First-principles data

CH3OH* → CH3* + OH* on Rh(111) precovered with 11.9 F atoms/nm², in-plane cell area 1.01 nm² by rev-vdW-DF2 -> C–O distance in the transition state, breaking bond 2.41 Å, magnitude of the imaginary frequency at the transition state in the rigid-slab approximation 351 cm⁻¹, net Bader charge of the adsorbate at the transition state 0.23 e, zero-point energy correction to the forward activation energy -0.14 eV